| crystal | symmetry | system | functional | remark | result |
|---|---|---|---|---|---|
| silicon at the coincidence-lattice interface of iridium (111) with the nitrogen-terminated (111) face of TiN | - | areal solute density 1/1.02 nm⁻², commensurate 16:13 surface cells, θ = 13.9°, ε(TiN) = 0.8%, 0.8% | DFT-r2SCAN | this method missed its lab check; an idealized interface, with no sites tried inside the TiN | change in ideal work of separation per segregant atom, Rice-Wang thermodynamic model, segregant on the Ir fracture surface (negative if embrittling) 0.07 eV; change in work of separation per unit area (solute on the Ir fracture surface) 0.01 J m-2 |
| gaseous ScCl2(NCO) | - | name: dichloro(isocyanato)scandium | r²SCAN-D4//ωB97X-D3(BJ) | not checked against measurements | ionization energy without geometry relaxation 10.45 eV; adiabatic ionisation potential (AIP) 10.35 eV; EA_v 1.59 eV; electron affinity (adiabatic) 1.84 eV; anion VDE 2.15 eV |
| the gas-phase ion-pair formation e⁻ + MoCp(CO)2(NO) → MoCp(CO)(NO)⁻ + CO⁺ + e⁻ | - | - | ωB97M-V//ωB97X-D3(BJ) | not checked against measurements | 0 K thermochemical threshold energy 14.72 eV |
| gas-phase dissociative electron attachment e⁻ + Si(OEt)4 → Si(OEt)3 + OEt⁻ | - | - | ωB97M-V//ωB97X-D3(BJ) | not checked against measurements | 0 K thermochemical threshold energy 3.82 eV |
| ruthenium | - | Va_{Ru}-mediated Cu_{Ru} diffusion, path: the lowest for long-range travel | DFT-r2SCAN | - | migration barrier E_m 2.05 eV |
| amorphous In-Ga-Zn oxide (In:Ga:Zn = 5:1:3) | - | In atom (bonded to 6 O; to 5 O without the defect; 3.76 Å from the defect) at an O vacancy (charge 0; the missing O was bonded to 2 In and 1 Zn; nearest metals In at 1.4 Å, In at 2.1 Å, Zn at 2.2 Å, In at 3.2 Å and Zn at 3.3 Å) | HSE06 on r²SCAN geometries | such values missed their lab check, which had only other elements; a learned potential made the glass | ¹¹⁵In quadrupole coupling C_Q (eQV_zz/h) 234 MHz |
| SiO2 layer on the (001) surface of silicon | - | Si atom (bonded to 1 H at 1.48 Å and 3 Si at 2.31 to 2.35 Å; bonded to the added H; 2.0 Å into the Si from the interface) at N on Si's site with added H (charge 0; 3.5 Å into the Si from the interface) in a stack | PBEsol ΔSCF on HSE06 geometries | atoms' shifts narrowly missed their lab check; one small model of the interface; the frozen core made Si's shifts 12% too large in test molecules | Si 2p chemical shift relative to the same atom in the absence of the defect -0.18 eV; initial-state contribution to the Si 2p core-level shift relative to the same atom without the defect -0.41 eV; Si 2p ΔBE, final-state part (with defect minus without, same atom) 0.23 eV |
| gallium nitride | - | (F_{i} + H_{i}) complex, charge +1, spin 1/2, about C1 symmetry, nucleus: Ga with 4 N at 1.90 to 1.94 Å, 1.9 Å from the atom with the most spin | r²SCAN on HSE06 geometries | a lower, rearranged state exists; the isotropic part lacks core polarization; in a test radical the isotropic part was over 25% off the all-electron value | gallium-69 contact hyperfine constant -85.6 MHz; ⁶⁹Ga anisotropic hyperfine parameter b (A∥ = a + 2b) 3.39 MHz |
| an isolated pair of neutral Li and Sr atoms | - | lowest electronic state found | scalar-relativistic r²SCAN | - | HOMO level at 1.4 Å separation -2.76 eV; HOMO level at 1.5 Å separation -2.77 eV; HOMO level at 1.6 Å separation -2.76 eV; HOMO level at 1.8 Å separation -3.52 eV; HOMO level at 2 Å separation -3.26 eV; HOMO level at 2.2 Å separation -2.95 eV |
| product complex of the gas-phase reaction CoCp2 + Si(OH)(NH2)3 → Co(OSi(NH2)3)Cp + CpH | - | doublet; second reactant: a molecular model of a silanol on nitride; surface modeled: silicon nitride | r²SCAN-D4//ωB97X-D3(BJ) | not checked against measurements | relative enthalpy at 298 K (vs. separated reactants) 41.7 kJ mol⁻¹ |
| θ-CuAl2(001) slab with Al termination and an Al(CH3) adsorbate layer | - | simulation cell of 1.46 nm² in the surface plane | r²SCAN+rVV10//rev-vdW-DF2 | not checked against measurements; the surface itself rearranges | E_form per adsorbate (mean, 5.5 nm⁻², reference states Al(s), CH4(g), H2(g)) 0.15 eV; E_form per adsorbate (mean, 6.8 nm⁻², reference states Al(s), CH4(g), H2(g)) 0.17 eV; E_form per adsorbate (mean, 8.2 nm⁻², reference states Al(s), CH4(g), H2(g)) 0.25 eV; E_form per adsorbate (mean, 8.9 nm⁻², reference states Al(s), CH4(g), H2(g)) 0.34 eV |
| a-ZrO2 | - | reaction Zr-O + H2 → Zr-H + H-O of one molecule with one Zr-O bond, single site chosen for a low-energy product: bond length 2.16 Å, Zr under attack bound to 6 O, departing O bound to 3 Zr with angles of 101° and 102° to that bond | rev-vdW-DF2 on r²SCAN+rVV10 geometries | not checked against measurements; a learned potential made the glass; other bonds change too; the search is unsure in glasses with a metal; includes a lasting rearrangement of the glass | pre-reaction complex (PRC) formation energy from the free gas molecule and the empty glass host 1.11 eV |
| rock salt tantalum carbide | - | Mo_{Ta} | RPBE | not checked against measurements | relaxation volume ΔV_rel -1.4 Å^3; strain derivative of the formation energy under tensile biaxial strain in the (001) plane 45 meV/%; formation energy change per unit tensile strain under [100] uniaxial stress 19 meV/% |
| tungsten disilicide | I4/mmm | isolated [100] nanowire with a diameter of 0.8 nm, made, longitudinal transport at 300 K, one 12-atom W4Si8 unit per period | RPBE on rescaled r²SCAN geometries | not checked against measurements | conductance in the ballistic limit (Fermi energy shifted by -0.2 eV) 4.53 G₀; conductance in the ballistic limit (Fermi energy shifted by -0.1 eV) 3.10 G₀; conductance in the ballistic limit (Fermi energy shifted by +0.1 eV) 3.86 G₀; conductance in the ballistic limit (Fermi energy shifted by +0.2 eV) 2.84 G₀ |
| gaseous YCp3(NH3) | - | - | PBE0-D3(BJ) | - | total dipole moment 3.90 D; HOMO eigenvalue -5.35 eV; calculated E_gap (HOMO-LUMO) 4.56 eV; zero-point energy (ZPE) 761.6 kJ mol⁻¹; S° at T = 298 K 540 J/(mol K); wavenumber of the strongest IR-active mode in the harmonic approximation 789 cm^-1 |
| CH3CHCHC adsorbed on Rh(111) | - | - | r²SCAN+rVV10//rev-vdW-DF2 | the same calculation in rev-vdW-DF2 missed its lab check; the slab's lower magnetic state isn't used | ΔE_f [CH4(g)/H2(g) reference] 3.29 eV |
| silicon | P63/mmc | T2-type planar fault (I3) lying on (0001), image separation of 51 Å | DFT-r2SCAN | not checked against measurements; a shift away from the gap comes only from the repetition | calculated decrease in band gap -0.022 eV; ΔE_VBM (E_VBM minus that of the perfect crystal) -0.020 eV; conduction band offset relative to the perfect crystal (positive upward) 0.002 eV |
| Cl-atom loss on electron ionization of gaseous WCl2(NH2) (products: WCl(NH2)⁺ + Cl + 2 e⁻) | - | - | CCSD(T)//ωB97X-D3(BJ) | not checked against measurements | 0 K thermochemical threshold energy 11.86 eV |
| SiBr3I_ads → SiBr3_ads + I_ads on silicon-terminated tetragonal MoSi2(112) | - | - | optB88-vdW//rev-vdW-DF2 | the same calculation in rev-vdW-DF2 missed its lab check; an adsorbate has partly split | E_a from the adsorbed reactant 0.48 eV |
| amorphous InGaZnO4 of low density (5.24 g/cm³) | - | O atom (bonded to 1 In, 1 Ga and 1 Zn; 2.11 Å from the defect) at an O vacancy (charge +2; the missing O was bonded to 2 In, 1 Ga and 1 Zn; nearest metals Zn at 1.9 Å, Ga at 2.0 Å, In at 2.3 Å, In at 3.1 Å and In at 3.6 Å) | HSE06 on r²SCAN geometries | such values missed their lab check; a learned potential made the glass; includes a lasting rearrangement of the glass | ¹⁷O quadrupole coupling C_Q (eQV_zz/h) 4.71 MHz |
| sinoite (disilicon dinitride oxide) | - | Zn_{Si}, charge -1, spin 1/2, about C1 symmetry, nucleus: Si with 1 O at 1.62 Å and 3 N at 1.71 to 1.73 Å, 1.73 Å from the atom with the most spin, the higher in isotropic coupling's size of 2 such | DFT-HSE06 | the isotropic part lacks core polarization | ²⁹Si HFC A_xx (principal value of smallest magnitude) 28.9 MHz; ²⁹Si A-tensor principal component of second-largest magnitude 29.9 MHz; largest-magnitude principal value of the ²⁹Si hyperfine tensor 30.5 MHz |
| copper | Fm-3m | interstitial-substitutional H-S pair (S on the Cu site), 108-atom host supercell, defects separated by 2.49 Å, no host atom adjacent to both, 5 copper atoms next to the hydrogen | PBEsol on rescaled r²SCAN geometries | not checked against measurements | pair binding energy (positive when binding is favorable) -0.074 eV |
| 2L α-In2Se3 (tetrahedral sides inward, AcBbA/BcCaB → AcBbA/CaAbC sliding) | - | 1 GPa pressure applied perpendicular to the layers, first letter is the lowest site, anion sites in capitals | DFT (LDA) | not checked against measurements; a layer's own planes slip at some shifts, so it may keep its form only by symmetry; a change to the β form may be easier than sliding | interlayer sliding barrier 34.18 meV per unit cell; interlayer sliding barrier per unit area 2.489 meV Å⁻² |
| a-Ga-Zn-O (cation ratio Ga:Zn = 1:1) | - | Zn atom (bonded to 4 O; 3.25 Å from the defect) at interstitial H (charge -1; as H on metal; nearest metals Zn at 1.6 Å, Ga at 2.6 Å, Zn at 2.6 Å, Zn at 3.0 Å and Ga at 3.1 Å) | LAK on r²SCAN geometries | such values missed their lab check; a learned potential made the glass; usually not the lowest form at this charge | ⁶⁷Zn quadrupole coupling C_Q (eQV_zz/h) 17.1 MHz |